Calculated properties

[ωB97M-V//ωB97X-D3(BJ)] gaseous Hf(NHMe)(NMe2)3, name: tris(dimethylamido)(methylamido)hafnium (remark: the ion is at best metastable): Hf-centred 5d character of the orbital holding the additional electron in the structurally relaxed anion = 42 %, Hf-centred 6s character of the orbital holding the additional electron in the structurally relaxed anion = 23 %, contribution from outside the free atoms' occupied shells to the extra electron's orbital in the optimised anion = 22 %, root-mean-square radius of the excess electron's orbital at the optimized anion geometry = 2.5 Å